Q: What does r2SCAN meta-GGA give for a (10-11) slab of Sn$_{3}$Ti$_{3}$V$_{2}$ (#193)?
A: The surface energy σ is 1.6 J m-2.

Q: What does r2SCAN+rVV10 give for the (10-11) surface of Mo3S3Br (R-3)?
A: The surface energy σ is 0.5 J m-2.